DFT results

Compound, System, Theory, Result
Ta(CH3)3Cl2 + HBr → Ta(CH3)2BrCl2 + CH4 protolysis transition state in the gas phase, along the singlet reaction coordinate, ωB97X-D3(BJ), Ta-C distance (breaking bond) 2.28 Å; Ta-C Mayer bond order (breaking bond) 0.85; H-Br distance (breaking bond) 1.55 Å; H-Br Mayer bond order (breaking bond) 0.68; Ta-Br distance (forming bond) 3.04 Å; Ta-Br Mayer bond order (forming bond) 0.32
Ta(CH3)2Cl2I + HI → Ta(CH3)Cl2I2 + CH4 protolysis transition state in the gas phase, along the singlet reaction coordinate, ωB97X-D3(BJ), Ta-C distance (breaking bond) 2.26 Å; Ta-C Mayer bond order (breaking bond) 0.87; H-I distance (breaking bond) 1.72 Å; H-I Mayer bond order (breaking bond) 0.69; Ta-I distance (forming bond) 3.21 Å; Ta-I Mayer bond order (forming bond) 0.36